single-silanol-terminated (101) surface of α-cristobalite SiO2 with a hydroxyl density of 4.9 nm⁻², etch step (*O)3TiF + HCl(g) → (*O)2TiClF···*OH (HCl adding across the Ti-O back bond; Ti in place of the reacting Si atom), simulation box with 1.63 nm² in-plane area | r²SCAN+rVV10 (remark: charges from the smooth valence density) | total Bader charge of the atoms that came from the gas (at the transition state) -0.07 e | total Bader charge of the atoms that came from the gas (with the products adsorbed) 0.07 e
(0001) surface of β-Si3N4 terminated by F (6.0 nm⁻²) and NH (6.0 nm⁻²), etch step (*N)2SiF2 + HF(g) → (*N)SiF3 + *NH (HF breaking the Si-N back bond; once the site has reacted with 1 HF; the site also has a dative bond to *NH2), simulation box with 1.50 nm² in-plane area | r²SCAN+rVV10 (remark: charges from the smooth valence density) | total Bader charge of the atoms that came from the gas (at the transition state) -0.20 e